GeS [R3m], sheet, 2 layers by LDA => cleavage energy 0.89 J/m2